DFT results

BiZr8 in I4/mmm was studied in DFT (r2SCAN), where its volume equals 23.4 Å³/atom.
Within r2SCAN+U+rVV10, VTlRbCl4 in I4mm is found to have an electrons per atom (filled shells, Rb 4p) of 6.0, a band centre from the valence band top (filled shells, Rb 4p) of -10.45 eV, an electrons per atom (filled shells, Tl 6s) of 2.0, a band centre from the valence band top (filled shells, Tl 6s) of -4.42 eV, an electrons per atom (filled shells, Tl 6p) of 0.7 and an electrons per atom (filled shells, V 3d) of 3.6.
Within r2SCAN+U, NpPbKCl6 in P-31c is found to have an energy above hull of 52 meV/atom and a density of 3.73 g/cm³.
Within r2SCAN+rVV10, MgLa3N in Pmmm is found to have a formation energy of -0.67 eV/atom.
Within DFT (r2SCAN), PuAm6O12 in R-3 is found to have a magnetisation of 1.55 T and a spin polarisation at Fermi level of 100 %.
Within r2SCAN+rVV10 shifted to the HSE06 gap, PuBr4 in C2/c is found to have a theoretical onset above band gap of 0.08 eV, an onset of direct absorption at 10 per μm of 1.89 eV, a direct absorption at 589 nm of 7.5 per μm and an efficiency of an ideal solar cell 0.5 μm thick by direct absorption of 29.0 %.
Within r2SCAN+U, Tc2FeKO8 in C2/m is found to have a magnetisation of 0.18 T and a spin polarisation at Fermi level of -100 %.
Within DFT (r2SCAN), GdNaGe2O6 in C2/c is found to have a theoretical band gap of 4.14 eV.
ZrFeCsSe3 in P21/m was studied in r2SCAN+rVV10, where its mean Bader charge (Cs) equals 0.80 e, its mean Bader charge (Fe) equals 0.60 e, its mean Bader charge (Zr) equals 1.91 e and its mean Bader charge (Se) equals -1.10 e.
Within DFT (r2SCAN), Zr2Ca2BaO7 in Imm2 is found to have an electrons per atom (filled shells, Ba 5p) of 5.9, a band centre from the valence band top (filled shells, Ba 5p) of -11.05 eV, an electrons per atom (filled shells, Zr 4d) of 1.8, a band centre from the valence band top (filled shells, Zr 4d) of -2.89 eV, an electrons per atom (filled shells, O 2p) of 5.1 and a band centre from the valence band top (filled shells, O 2p) of -2.05 eV.
Within r2SCAN+rVV10, PaIn2TlCl8 in P2/m is found to have a theoretical band gap of 0.89 eV.
AgCo6Y12 in Im-3 was studied in DFT (r2SCAN) (remark: metallic, and in good metals electrons carry most of the heat), where its bulk over shear modulus equals 2.05, its longitudinal sound speed equals 3.80 km/s, its transverse sound speed equals 2.06 km/s, its mean sound speed equals 2.30 km/s, its Debye temperature equals 238 K and its minimum lattice thermal conductivity equals 0.53 W/(m K).
Li2SrCu2N2 in I41/amd was studied in DFT (r2SCAN), where its energy above hull equals 2 meV/atom, its cohesive energy equals 3.63 eV/atom and its density equals 4.52 g/cm³.
Within DFT (r2SCAN), Fe4TiHf3 in P4/mmm is found to have a resistivity times mean free path along worst axis of 36.4 ×10⁻¹⁶ Ω m².
SnAuYb in Imm2 was studied in DFT (r2SCAN), where its permittivity at 633 nm (ε1) equals 2.6 and its permittivity at 633 nm (ε2) equals 20.
Within r2SCAN+rVV10, NpSr2Rb3Te6 in C2/m is found to have an electron mass (along a) of 0.75 m_e and an electron mass (along b) of 6.4 m_e.